chalcopyrite AgGaS$_2$, Fe-for-Ga substitution, 1-in-8 replacement | DFT-r2SCAN | substitution energy 1.00 eV